DFT results

Al₃InSb₄ in P4̄3m, neutral H in an interstitial position, 32-atom cell by revPBE+D3 (remark: doubtful) => net μ_spin per cell 0.196 μB, maximum local spin moment 0.041 μB
YScIn₂N₄ in C2/m by DFT (PBE) => a 10.83 Å, unit-cell parameter b 3.363 Å, c-axis lattice parameter 5.844 Å, D_calc 6.655 g/cc, average nearest-neighbor distance 2.316 Å, β (conventional cell) 100.2 °
Co₃Pd in Pm3̄m by DFT (PBEsol) => D_calc 10.18 g/cc, average nearest-neighbor distance 2.537 Å, a 3.588 Å, average nearest-neighbor distance around Pd (CN = 12) 2.537 Å, average nearest-neighbor distance around Co (CN = 12) 2.537 Å
chalcopyrite copper indium selenide(110), 6.1 Å film by PET-OMAD-S (machine-learned potential) => specific surface energy 0.35 J m⁻²